First-principles data

Within DFT (PBEsol), CoSe (space group No. 194) is found to have an out-of-plane (c-axis) ρλ product of 5.769 10⁻¹⁶ Ω m².

Within DFT (PBEsol), TaNbMo8 (space group Cmmm) (+2% biaxial strain in the (001) plane) is found to have a lowest q = 0 optical phonon frequency ν$_{opt}$ (minus sign if imaginary) of 103.9 cm⁻¹.

SiGe$_3$O$_8$ (space group No. 81) (+2.4% biaxial strain in (001), no Poisson relaxation) was studied in rev-vdW-DF2, where its calculated band gap equals 4.1 eV.

Within DFT (LDA), ScAsS (space group P4/nmm) (remark: doubtful) is found to have a lowest q = 0 optical phonon frequency ν$_{opt}$ (minus sign if imaginary) of -109.5 cm⁻¹.